{"compound": "Ti4TaCo3", "space_group": "P4/mmm", "system": "+1.6% uniaxial strain along [110]", "method": "DFT-PBEsol", "volume per atom [Å³ per atom]": 13.8}
{"compound": "delafossite PdCoO2", "space_group": "R-3m", "system": "+2.4% biaxial strain in the (0001) plane", "method": "PBEsol+DMFT", "max. long-lived d moment (PM state) [μ_B]": 0.059, "largest instantaneous d-shell moment m_inst [μ_B]": 1.039, "quasiparticle mass enhancement": 1.244}
{"compound": "Al7 As2 Sb5", "space_group": "R3m", "system": "-2% uniaxial strain along [11-20]", "method": "BEEF-vdW", "theoretical energy band gap [eV]": 0.42}
{"compound": "WRuNi2", "space_group": "P4/mmm", "method": "HISS", "volume per atom [Å³ per atom]": 12.2}
{"compound": "NaSrCaInBr6", "space_group": "R3", "method": "MACE-MPA-0 (machine-learned potential)", "bulk modulus B [GPa]": 19}
{"compound": "H3 I3 Se3 Ti2 Zr1", "space_group": "Cm", "method": "r2SCAN+D3(BJ)", "volume per atom [Å³ per atom]": 19.3}
{"compound": "NbMoS3Se", "space_group": "P3m1", "system": "+1.5% uniaxial strain along [11-20], other dimensions held", "method": "r2SCAN+D3(BJ)", "remark": "without LO-TO splitting", "highest phonon wavenumber at q = 0 (without LO–TO splitting) [1/cm]": 422}
{"compound": "Be1 Mg2 S1 Te2", "space_group": "Imm2", "method": "DFT-PBEsol", "bulk modulus B [GPa]": 49}